1. LiZrCu3Au [R3m]: DFT (PBEsol) volume 14.8 Å³/atom
2. Hf4Zr4Ir4CoNi3 [P-43m]: PBEsol+DMFT theoretical band gap 0.00 eV
3. LaCu2GaSn [P4/nmm], neutral Cu antisite on the La site (Cu_La), 30-site supercell, all Δμ = 0 relative to the elemental phases: SOGGA11 (remark: doubtful: it includes the strain energy of another functional's geometry) defect formation energy 3.49 eV
4. CaGa4O7 [C2/c]: HSE06 hybrid DFT theoretical widest gap near the Fermi level 4.455 eV, theoretical gap between filled and empty levels 4.455 eV
5. Ti4Ni3Ag5Al4 [P-43m]: r2SCAN meta-GGA volume 14.9 Å³/atom
6. LaCuZnGa2 [I-4m2], Li substituting for Cu, 1 in 5: r2SCAN meta-GGA substitution energy -0.08 eV
7. Ta5Mo2, (001) film, about 14 Å thick ({310} on the underlying cubic axes): DFT (PBEsol) theoretical band gap 0.00 eV
8. Y3N2 [R-3m], neutral C interstitial (C_i), 35 atoms per supercell: HSE12s density of states within about 0.4 eV of the Fermi level 0.425 states/eV per atom
9. Mg2Ac2Ge2IBr [P2/m]: rev-vdW-DF2 density 5.510 g/cm³, mean distance to the nearest neighbour 2.998 Å, lattice constant a 7.899 Å, lattice constant b 4.567 Å, lattice constant c 14.48 Å, β of the conventional cell 99.42 °
10. Hf2PdSi2 [C2/m], (100) surface, 13.4 Å film: rev-vdW-DF2 (remark: doubtful: it includes the strain energy of another functional's geometry) surface energy 2.32 J/m2
11. HfSnS2Te2 [Cm], neutral Sn monovacancy (V_Sn) (next to 4 S and 2 Te), 36-site supercell, all Δμ = 0 relative to the elemental phases: r²SCAN+SOC (remark: doubtful: it includes the strain energy of another functional's geometry) defect formation energy 1.85 eV
12. CoNiCuAl2 [P3m1]: r2SCAN meta-GGA density of states within about 0.4 eV of the Fermi level 0.571 states/eV per atom